Calculated properties

formula & symmetry & system & theory & remark & result \\
\hline
Nb2MoZn & P4/mmm & - & DFT (PBEsol) & - & N(E) within ~0.2 eV of E$_F$ 0.510 states/eV per atom; Voigt–Reuss–Hill shear modulus 78.82 GPa; E$_{Hill}$ 207.7 GPa; stiffness matrix element C11 307.2 GPa; stiffness matrix element C12 143.4 GPa; stiffness matrix element C13 142.9 GPa \\
zinc cadmium tin oxide ZnCdSn$_3$O$_8$ & Cm & +1% uniaxial strain along [010] & r2SCAN meta-GGA & - & unit cell dimension a 10.24 angstrom; b-axis length 6.296 angstrom; length of lattice vector c 5.394 angstrom; D$_{calc}$ 6.462 g/cm³; mean nearest-neighbor separation 2.050 angstrom; minimum first-shell distance around Sn 2.018 angstrom \\
Sc$_2$SeO & R$\bar{3}$m & - & r2SCAN meta-GGA & - & N(E) within ~0.4 eV of E$_F$ 0.298 states/eV per atom; max. Γ phonon freq. (computed cell) 362.7 cm^-1 \\
magnesium tin selenide MgSnSe$_2$ & P$\bar{3}$m1 & - & HLE17 & - & computed E$_g$^dir 1.097 eV \\
InMnVH6 & P312 & - & r2SCAN meta-GGA & doubtful: the cell isn't fully relaxed & lowest optical phonon frequency at Γ (imaginary shown as negative) 42.91 cm^-1 \\
barium calcium zinc germanide BaCaZn$_2$Ge$_2$ & P$\bar{3}$m1 & - & HSE06 hybrid DFT & - & E$_f$ -0.56 eV/atom \\
lithium aluminum gallium selenide Li$_2$AlGaSe$_4$ & I$\bar{4}$ & - & DFT (PBEsol) & - & static dielectric constant ε$_0$ 8.1 \\
TiWSTe$_3$ & Cm & - & PBEsol+DMFT & - & max. long-lived d moment (PM state) 0.131 μ_B; largest equal-time local magnetic moment of any d shell 1.511 μ_B \\
cubic perovskite BaMoO3 & Pm-3m & +3.6% biaxial strain in the (001) plane & v2-sregTM & - & N(E) within ~0.2 eV of E$_F$ 0.442 states/eV per atom \\
intermetallic YZn$_2$Al & Amm2 & - & PET-OMat-S (machine-learned potential) & without LO-TO splitting & top zone-centre optical mode 348 cm^-1 \\
MgCd4Te5 & I-4m2 & -2% biaxial strain in the (001) plane & HSE06 hybrid DFT & - & computed E$_g$^dir 1.790 eV; energy difference ΔE with respect to the unstrained lattice 3.750 meV atom⁻¹; average in-plane stress (σ$_{xx}$ + σ$_{yy}$)/2 (tensile > 0) -0.872 GPa \\
intermetallic Pt$_4$CuAgGa$_2$ & Cmmm & - & DFT (PBEsol) & - & N(E) within ~0.4 eV of E$_F$ 0.258 states/eV per atom; Voigt–Reuss–Hill shear modulus 51.16 GPa; E$_{Hill}$ 142.0 GPa; max. Γ phonon freq. (computed cell) 224.2 cm^-1; VRH Poisson's ratio 0.388; v$_L$ (polycrystal) 4.216 km/s \\